Computed values

[G0W0+BSE] elpasolite InNaK2F6: binding energy of the lowest Q = 0 exciton = 2.203 eV, E_opt (first bright exciton) = 7.906 eV, refractive index at 589 nm including excitonic effects = 1.421
[r2SCAN] InAl2P2As (Cm): bulk modulus B0 = 79 GPa
[r2SCAN+rVV10] SnIn4O8 (C2/m, no. 12), -1.6% [001] uniaxial strain: ΔE vs. the undeformed cell = 1.182 meV per atom, uniaxial stress (+ tensile, − compressive) = -1.638 GPa
[MACE-MPA-0 (machine-learned potential)] CuAu2PSe4 (I-4, no. 82): highest zone-center phonon frequency of the computed cell = 265.5 cm-1
[r2SCAN+D3(BJ)] SnCaRb2O4 (P2/m, no. 10): E_form = -2.1 eV/atom
[SOGGA] AlGaInBP4 (I-4, no. 82) (remark: doubtful: it includes the strain energy of another functional's geometry): E_form = -0.2 eV/atom
[SCAN] rhombohedral perovskite potassium niobate: average electron effective mass = 0.94 m_0
[PET-MAD-S 1.6+D3(BJ) (machine-learned potential)] In7P2Sb5 (R3m, no. 160): VRH shear modulus G = 21.74 GPa, aggregate Young's modulus Y (VRH) = 56.81 GPa, C11 = 81.45 GPa, C12 = 33.18 GPa, C13 = 29.90 GPa, C33 = 92.77 GPa
[LDA] rhombohedral lanthanum aluminate, +2% [11-20] uniaxial strain: theoretical Eg = 3.6 eV [experimental value: unstrained LaAlO3 (perovskite, R-3c): band gap 5.6 eV]
[r2SCAN] Sn2GeSe3 (P3m1), +1.6% biaxial strain in the (11-20) plane (remark: without LO-TO splitting): maximum zone-center phonon frequency (no LO-TO splitting) = 186 cm-1
[PET-OMat-S (machine-learned potential)] CrSc2N3 (C2/m, no. 12): VRH shear modulus G = 137.6 GPa, aggregate Young's modulus Y (VRH) = 335.7 GPa, VRH Poisson's ratio = 0.220, vL (polycrystal) = 8.982 km/s, polycrystalline shear wave velocity = 5.383 km/s, θD from elastic constants = 804.2 K
[r2SCAN] Rb2AgRhH6 (P-3m1), -4.5% biaxial strain in the (0001) plane: ΔE vs. the undeformed cell = 10.84 meV per atom, mean in-plane stress σ∥ (positive = tensile) = -2.624 GPa
[r2SCAN] AgBaPSe3 (P21/m, no. 11): density = 5.605 g/cm^3, mean distance to the closest neighbouring atom = 2.638 Å, lattice parameter a = 7.869 Å, length of lattice vector b = 4.139 Å, length of lattice vector c = 9.947 Å, cell angle beta (conventional cell) = 110.2 deg
[r2SCAN] Y3CuPd2In3 (P-6): atomic volume = 22 Å3/atom
[rev-vdW-DF2] Sn2Al2Ba (I4/mmm, no. 139) (remark: without LO-TO splitting): maximum zone-center phonon frequency (no LO-TO splitting) = 228 cm-1
[r2SCAN] MgAs2 (I4122, no. 98): C44 = 27.08 GPa, highest zone-center phonon frequency of the computed cell = 297.3 cm-1, VRH Poisson's ratio = 0.294
[SevenNet-0+D3(BJ) (machine-learned potential)] LiRb2Cs3Sb2 (R-3m, no. 166): bulk modulus B0 = 9 GPa
[PBEsol] ZnS (P63mc), +3% biaxial strain in the (0001) plane, other dimensions held: lowest zone-center optical phonon frequency (negative if imaginary) = 17.93 cm-1, mean electronic dielectric constant ε∞ = 6.138, n∞ (orientational average) = 2.478, double refraction (ne − no) = -0.029 [experimental value: unstrained ZnS (phase not stated): electronic permittivity 5.2; unstrained ZnS (sphalerite, F-43m): refractive index 2.37 (at 589 nm); unstrained ZnS (wurtzite, P63mc): size of the birefringence 0.004 (single crystal, at 1400 nm)]
[GFN1-xTB (tight binding)] silver cadmium iodide (I-42m, no. 121), (100) in-plane biaxial strain of +1.2%: lowest zone-center optical phonon frequency (negative if imaginary) = 36.11 cm-1
[BEEF-vdW] HgGeS (P3m1, no. 156), +2.4% (0001) biaxial strain, out-of-plane dimension fixed: ΔE vs. the undeformed cell = 4.678 meV per atom, mean in-plane stress σ∥ (positive = tensile) = 1.082 GPa
[SevenNet-0 (machine-learned potential)] Ga2ZnLu (P4/mmm, no. 123): E_form = -0.5 eV/atom
[r2SCAN] AgAu2Ni (Cm, no. 8): E_form = 0.1 eV/atom
[r2SCAN] ZnBe3SeTe3 (R3m, no. 160): atomic volume = 23 Å3/atom
[PET-OMat-S (machine-learned potential)] Au2SrGeS2Se2 (C2, no. 5): VRH shear modulus G = 8.82 GPa, aggregate Young's modulus Y (VRH) = 23.28 GPa, VRH Poisson's ratio = 0.320, vL (polycrystal) = 2.368 km/s, polycrystalline shear wave velocity = 1.219 km/s, θD from elastic constants = 135.2 K